r2SCAN predicts that the (100) surface of Nd2MgTiO6 [P21/c] has a surface energy of 1.48 J/m2.
r²SCAN+rVV10 predicts that the monoclinic CsSiHSe(001) surface [P2_1/m, #11] has a surface energy of 0.19 J/m2.
r2SCAN predicts that the cubic RaPtP(111) surface [P2_13, #198] has a surface energy of 0.71 J/m2.
r²SCAN+rVV10 gives the monoclinic Ba8Ge8H3(10-1) surface [Pm, #6] a surface energy of 0.72 J/m2.
r2SCAN gives the B2 PdCu(211) surface a surface energy of 1.81 J/m2.
r2SCAN predicts that the hexagonal TiMoN2(10-13) surface [P6_3/mmc, #194] has a surface energy of 1.28 J/m2.
r2SCAN predicts that the rhombohedral NaLa8H8S6(0001) surface [R3m, #160] has a surface energy of 0.53 J/m2.
PBE gives the trigonal CsAu5Sn4(10-12) surface [P-3m1, #164] a surface energy of 0.18 J/m2.
r²SCAN+rVV10 gives the cubic thorium disulfide(111) surface [Fm-3m, #225] a surface energy of 0.67 J/m2.
r2SCAN gives the hexagonal CaLaSi(0001) surface [P6_3/mmc, #194] a surface energy of 0.76 J/m2.
r²SCAN+rVV10 gives the tetragonal CsRu4P3(001) surface [P4/mmm, #123] a surface energy of 0.52 J/m2.
PBE gives the tetragonal BaAl2(001) surface [P4/nmm, #129] a surface energy of 0.21 J/m2.
PBE gives the cubic Pa3Si(111) surface [Pm-3m, #221] a surface energy of 1.42 J/m2.
r2SCAN predicts that the triclinic MgMoO3(102) surface [P-1, #2] has a surface energy of 1.36 J/m2.
r2SCAN predicts that the L13 Pt3Cu(010) surface has a surface energy of 2.01 J/m2.
r2SCAN predicts that the (111) surface of YNi4In [F-43m] (no spin) has a surface energy of 1.77 J/m2.